With PBEsol, we obtain for RuPt7Al8 [Pm-3m, No. 221] a n(193 nm) of 2.213 and an imaginary part of the refractive index at 193 nm of 1.748.